Computed values

| Compound | Space group | Theory | Result |
|---|---|---|---|
| perovskite SrVO₃ | - | r2SCAN+U | second-order elastic constant C11 305 GPa; second-order elastic constant C12 138 GPa; second-order elastic constant C44 116 GPa |
| MnInCl₃ | C2/m | DFT-HSE06 | size of the largest magnetic moment inside any manganese atomic sphere 4.46 Bohr magnetons |
| Ba₂Cu₂FeF₁₂ | P1̄ | r2SCAN+U | second-order elastic constant C11 94.8 GPa; second-order elastic constant C12 53.2 GPa; second-order elastic constant C13 47.3 GPa; second-order elastic constant C22 114 GPa; second-order elastic constant C23 48.0 GPa; second-order elastic constant C33 85.1 GPa |
| Na₃ScPu₂S₆ | C2/m | DFT-r2SCAN | volume 22.6 Å³/atom |